| Formula | System | Functional | Remark | Result |
|---|---|---|---|---|
| (La, Al) co-substituted perovskite SrTiO3 (2 La on Sr sites and 2 Al on Ti sites per 8 formula units) | one quasi-random cell, stress-free, space group Amm2, pseudocubic axes a ≤ b ≤ c, single domain at 0 K and fixed strain | r2SCAN+rVV10 with PBEsol's Born charges and ε∞ | this method missed its lab check; a very soft mode makes the permittivity uncertain along one axis; functionals disagree on whether it's polar; omits the quantum motion that keeps real SrTiO3 non-polar | orientationally averaged static dielectric constant 233; a-axis static dielectric constant 484; static relative permittivity along the b axis 107; static relative permittivity along the c axis 107 |
| monoclinic P21/c HfO2 with 3.12% cation-site Ba doping and 1.56% of O sites vacant for charge compensation | σ = 0, single SQS configuration, Hf31BaO63 | PBEsol | - | orientationally averaged static dielectric constant, clamped cell 18.6; minimum principal static dielectric constant (clamped, constant strain) 15.4; intermediate principal static dielectric constant at constant strain 19.7; greatest principal value of the static relative permittivity tensor at zero strain change 20.7 |
| tetragonal ZrO2 (P42/nmc) in which strontium takes 6.25% of the metal sites by successively filling neighboring metal planes normal to the polar phase's c axis and is compensated by vacancies at 3.12% of the oxygen positions | relaxed lattice, Zr30Sr2O62 simulation cell | r2SCAN | the same calculation in r2SCAN+rVV10 missed its lab check; the tetragonal cell is distorted, and is tetragonal only on average | orientationally averaged static dielectric constant, clamped cell 32.9; minimum principal static dielectric constant (clamped, constant strain) 28.5; intermediate principal static dielectric constant at constant strain 33.7; greatest principal value of the static relative permittivity tensor at zero strain change 36.5 |
| charge-compensated Ga-doped tetragonal ZrO2 (P42/nmc) with Ga on 12.5% of cation sites and vacancies on 3.12% of O sites | epitaxial constraint: polar phase (111), biaxial strain +2%, orientation of lowest energy for this phase, 1 SQS, Zr28Ga4O62 | PBEsol | the same calculation in r2SCAN+rVV10 missed its lab check; the tetragonal cell is distorted, and is tetragonal only on average | orientationally averaged static dielectric constant, clamped cell 33.3; static κ normal to the film at fixed strain, fourfold axis about 55° off the film normal 37.6; minimum principal static dielectric constant (clamped, constant strain) 23.1; intermediate principal static dielectric constant at constant strain 34.1; greatest principal value of the static relative permittivity tensor at zero strain change 42.6 |
| t-phase (P42/nmc) ZrO2 with Sc dopants on 6.25% of cation sites and both compensating (1.56%) and uncompensated (3.12%) vacancies on the O sublattice | σ = 0, single SQS configuration, Zr30Sc2O61 | HSE06 | the same calculation in r2SCAN+rVV10 missed its lab check | orientationally averaged static dielectric constant, clamped cell 41.9; minimum principal static dielectric constant (clamped, constant strain) 20.2; intermediate principal static dielectric constant at constant strain 50.4; greatest principal value of the static relative permittivity tensor at zero strain change 55.1 |
| P21/c monoclinic HfO2 with 6.25% Al and 3.12% Ce cation-site substitution and 1.56% compensating O-site vacancies | σ = 0, single SQS configuration, Hf29Al2CeO63 | PBEsol | - | orientationally averaged static dielectric constant, clamped cell 19.2; minimum principal static dielectric constant (clamped, constant strain) 16.4; intermediate principal static dielectric constant at constant strain 20.6; greatest principal value of the static relative permittivity tensor at zero strain change 20.7 |
| (Al, H) co-doped anatase TiO2 (1 Al_Ti + 1 H_i in 16 f.u.) | lowest-energy configuration found, relaxed to zero stress, space group P1, parent anatase axes with a ≤ b, single domain at 0 K and constant strain | r2SCAN+rVV10 with PBEsol's Born charges and ε∞ | this method missed its lab check | orientationally averaged static dielectric constant 42.7; a-axis static dielectric constant 50.8; static relative permittivity along the b axis 51.9; static relative permittivity along the c axis 25.3 |
| tetragonal (P42/nmc) HfO2 with Si on 3.12% of the cation sites | stress-free, one quasi-random Hf31SiO64 cell | HSE06 | the same calculation in r2SCAN+rVV10 missed its lab check; the tetragonal cell is distorted, and is tetragonal only on average; the cell is held, and may deform if free; functionals disagree widely | orientationally averaged static dielectric constant, clamped cell 26.1; minimum principal static dielectric constant (clamped, constant strain) 17.8; intermediate principal static dielectric constant at constant strain 27.9; greatest principal value of the static relative permittivity tensor at zero strain change 32.5 |
| yttrium and niobium co-doped Hf0.5Zr0.5O2, monoclinic P21/c polymorph, 12.5% and 12.5% of cation sites respectively | σ = 0, single SQS configuration, Hf12Zr12Y4Nb4O64 | LDA | - | orientationally averaged static dielectric constant, clamped cell 19.9; minimum principal static dielectric constant (clamped, constant strain) 16.0; intermediate principal static dielectric constant at constant strain 20.8; greatest principal value of the static relative permittivity tensor at zero strain change 23.0 |
| monoclinic P21/c Hf0.5Zr0.5O2 with 6.25% cation-site Co doping and 3.12% of O sites vacant for charge compensation | σ = 0, single SQS configuration, Hf15Zr15Co2O62 | LDA | the gap is narrow, which makes responses unsure | orientationally averaged static dielectric constant, clamped cell 18.1; minimum principal static dielectric constant (clamped, constant strain) 15.2; intermediate principal static dielectric constant at constant strain 18.9; greatest principal value of the static relative permittivity tensor at zero strain change 20.1 |
| Ce-doped Pca21 ZrO2, 6.25% of cation sites, with (010)-layered dopants occupying adjacent cation planes in sequence | relaxed lattice, Zr30Ce2O64 simulation cell | r2SCAN | - | orientationally averaged static dielectric constant, clamped cell 27.3; static relative permittivity εr along the long axis a at constant strain 22.9; static dielectric tensor component ε22 at constant strain 29.1; κ along the polar axis c (static, fixed strain) 29.9 |
| P21/c HfO2 co-doped with 3.12% Gd on the cation sublattice and 1.56% F on the anion sublattice | σ = 0, single SQS configuration, Hf31GdO63F | r2SCAN | - | orientationally averaged static dielectric constant, clamped cell 17.6; minimum principal static dielectric constant (clamped, constant strain) 14.6; intermediate principal static dielectric constant at constant strain 18.3; greatest principal value of the static relative permittivity tensor at zero strain change 19.9 |
| tetragonal (P42/nmc) HfO2 with Te on 12.5% of the cation sites | stress-free, one quasi-random Hf28Te4O64 cell | LDA | the same calculation in r2SCAN+rVV10 missed its lab check; the tetragonal cell is distorted, and is tetragonal only on average | orientationally averaged static dielectric constant, clamped cell 43.7; minimum principal static dielectric constant (clamped, constant strain) 23.5; intermediate principal static dielectric constant at constant strain 36.9; greatest principal value of the static relative permittivity tensor at zero strain change 70.8 |
| perovskite cell of 8 BaTiO3 units with 7 of its titanium atoms replaced by zirconium | one stress-free quasi-random supercell, space group: P1, pseudocubic axes: a ≤ b ≤ c, single domain, temperature: 0 K, strain: fixed | r2SCAN+rVV10 with PBEsol's Born charges and ε∞ | this method missed its lab check; functionals disagree on whether it's polar; the cell is polar, so this may be a frozen ferroelectric's response; its symmetry isn't settled | orientationally averaged static dielectric constant 134; a-axis static dielectric constant 131; static relative permittivity along the b axis 134; static relative permittivity along the c axis 136 |
| perovskite cell of 4 SrTiO3 units with 1 of its titanium atoms replaced by zirconium | (110)-oriented film under -2% epitaxial strain, P1 symmetry, pseudocubic axes a ≤ b, monodomain at 0 K and fixed strain | PBEsol | the same calculation in r2SCAN+rVV10 missed its lab check; for one orientation of the dopants; the cell is polar, so this may be a frozen ferroelectric's response; omits the quantum motion that keeps real SrTiO3 non-polar | orientationally averaged static dielectric constant 116; out-of-plane static dielectric constant 66.2; a-axis static dielectric constant 87.4; static relative permittivity along the b axis 80.8; static relative permittivity along the c axis 178 |
| monoclinic P21/c HfO2 with 6.25% cation-site In doping and 1.56% of O sites vacant for charge compensation | σ = 0, single SQS configuration, Hf30In2O63 | PBEsol | - | orientationally averaged static dielectric constant, clamped cell 18.0; minimum principal static dielectric constant (clamped, constant strain) 14.9; intermediate principal static dielectric constant at constant strain 18.7; greatest principal value of the static relative permittivity tensor at zero strain change 20.3 |
| P21/c monoclinic ZrO2 with 3.12% La and 3.12% Y cation-site substitution and 1.56% compensating O-site vacancies | σ = 0, single SQS configuration, Zr30LaYO63 | PBEsol | - | orientationally averaged static dielectric constant, clamped cell 21.0; minimum principal static dielectric constant (clamped, constant strain) 17.6; intermediate principal static dielectric constant at constant strain 22.0; greatest principal value of the static relative permittivity tensor at zero strain change 23.4 |
| Si:Hf0.5Zr0.5O2, tetragonal P42/nmc, 3.12% cation-site substitution with 3.12% O-site vacancies that are not charge-compensated | σ = 0, single SQS configuration, Zr16Hf15SiO62 | HSE06 | the same calculation in r2SCAN+rVV10 missed its lab check; the tetragonal cell is distorted, and is tetragonal only on average | orientationally averaged static dielectric constant, clamped cell 33.2; minimum principal static dielectric constant (clamped, constant strain) 19.3; intermediate principal static dielectric constant at constant strain 37.2; greatest principal value of the static relative permittivity tensor at zero strain change 43.1 |
| tetragonal (P42/nmc) HfO2 with Y on 6.25% of the cation sites, Ti on 3.12% of the cation sites and compensating vacancies on 1.56% of the O sites | stress-free, one quasi-random Hf29Y2TiO63 cell | r2SCAN+rVV10 | this method missed its lab check | orientationally averaged static dielectric constant, clamped cell 38.4; minimum principal static dielectric constant (clamped, constant strain) 20.6; intermediate principal static dielectric constant at constant strain 45.5; greatest principal value of the static relative permittivity tensor at zero strain change 49.0 |
| Al,Y-codoped t-Hf0.5Zr0.5O2 (P42/nmc) with 6.25% Al and 6.25% Y on the cation sublattice and 3.12% of O sites vacant for charge compensation | σ = 0, single SQS configuration, Hf14Zr14Al2Y2O62 | LDA | the same calculation in r2SCAN+rVV10 missed its lab check; the tetragonal cell is distorted, and is tetragonal only on average | orientationally averaged static dielectric constant, clamped cell 26.7; minimum principal static dielectric constant (clamped, constant strain) 24.2; intermediate principal static dielectric constant at constant strain 26.2; greatest principal value of the static relative permittivity tensor at zero strain change 29.6 |
| monoclinic (P21/c) HfO2 | clamped to the polar phase's (101) plane at 0% biaxial strain, in its own lowest orientation | r2SCAN+rVV10 | not checked against measurements; the monoclinic phase is strongly distorted; linear only in small fields; functionals disagree widely | orientationally averaged static dielectric constant, clamped cell 242.8; static permittivity normal to the film (at fixed strain, with its long axis at about 45° to the film's normal, its twofold axis in the film's plane and the normal within its acute angle) 129.8; minimum principal static dielectric constant (clamped, constant strain) 16.1; intermediate principal static dielectric constant at constant strain 29.1; greatest principal value of the static relative permittivity tensor at zero strain change 683.2 |
| Al-substituted polar orthorhombic Hf0.5Zr0.5O2 with Al on 6.25% of cation sites and 1.56% of the O sites vacant to compensate it | (111) layer biaxially strained by -2%, one Hf15Zr15Al2O63 quasirandom cell, no configurational averaging | r2SCAN | not checked against measurements; the polar phase is strongly distorted; linear only in small fields | orientationally averaged static dielectric constant, clamped cell 30.6; out-of-plane static dielectric constant at fixed strain 26.6; static relative permittivity εr along the long axis a at constant strain 19.7; static dielectric tensor component ε22 at constant strain 34.3; κ along the polar axis c (static, fixed strain) 37.7 |
| rutile modification of TiO2 | (101) film strained 25% of the way to the lattice of SnO2, space group P1, the ideal rutile cell's axes, single domain at 0 K and fixed strain | r2SCAN+rVV10 with PBEsol's Born charges and ε∞ | this method missed its lab check; its symmetry isn't settled; undoped rutile TiO2 comes out much too soft | orientationally averaged static dielectric constant 342; out-of-plane static dielectric constant 339; a-axis static dielectric constant 261; static relative permittivity along the b axis 249; static relative permittivity along the c axis 520 |
| Sr,Mo-codoped polar orthorhombic ZrO2 (Pca2₁) with 3.12% Sr and 3.12% Mo on the cation sites | σ = 0, single SQS configuration, Zr30SrMoO64 | r2SCAN | - | orientationally averaged static dielectric constant, clamped cell 29.3; static relative permittivity εr along the long axis a at constant strain 23.0; static dielectric tensor component ε22 at constant strain 31.3; κ along the polar axis c (static, fixed strain) 33.7 |